Calculated properties

Crystal & Symmetry & Theory & Theoretical electronic band gap [eV] \\
\hline
Hf4S7Se & R3m & HSEsol & 1.21 \\